Simulation summary

1. wurtzite Al$_{0.67}$Sc$_{0.33}$N(0001) film sandwiched between two Al(111) electrodes under short-circuit boundary conditions, 8 cation planes thick, ordered alloy with zigzag chains of the rarer cation, fcc Al strained to fit the film, abrupt single-domain model, with 1/3 N added for each outermost cation at its top interface, polarized away from the top interface: LDA on r²SCAN+rVV10 geometries (remark: not checked against measurements; an electrode reconstructed; an electrode reconstructed in the reference capacitor) shift in the top-electrode electron injection barrier, referenced to the stoichiometric interface -0.14 eV
2. wurtzite Al$_{0.67}$Sc$_{0.33}$N(0001) film sandwiched between two Pt(111) electrodes under short-circuit boundary conditions, 8 cation planes thick, ordered alloy with zigzag chains of the rarer cation, fcc Pt strained to fit the film, abrupt single-domain model, with 1/3 N removed for each outermost cation at its top interface, polarized toward the top interface: RPBE on r²SCAN+rVV10 geometries (remark: not checked against measurements; a band edge may be pinned at the Fermi level) shift in the top-electrode electron injection barrier, referenced to the stoichiometric interface -1.79 eV
3. shorted FeCAP made of (001)-oriented Pca21 Hf$_{0.5}$Zr$_{0.5}$O$_2$ and W(110) electrodes, 8 cation planes thick, ordered alloy, bcc W strained to fit the film, abrupt single-domain model, polarization counted from cubic fluorite, with W in place of all the outermost cations and 1 O added for each outermost cation at its top interface, polarized toward the top interface: PBEsol on r²SCAN+rVV10 geometries (remark: not checked against measurements) shift in the top-electrode electron injection barrier, referenced to the stoichiometric interface -0.46 eV
4. (001)-oriented SrRuO$_3$/P4mm-PbTiO$_3$/SrRuO$_3$ heterostructure with RuO$_2$-terminated electrodes under short-circuit boundary conditions, 17 cation planes thick, ending in PbO, cubic perovskite SrRuO3 strained to fit the film, abrupt single-domain model, with Sr in place of all the outermost cations at its top interface, polarized toward the top interface: r²SCAN+rVV10 (remark: not checked against measurements; carriers spilled into the film in r2SCAN+rVV10, so barriers and fields reflect a pinned band edge, not the interface; a band edge is near the Fermi level in r2SCAN+rVV10, so carriers may spill into the film in the reference capacitor) shift in the top-electrode electron injection barrier, referenced to the stoichiometric interface -0.33 eV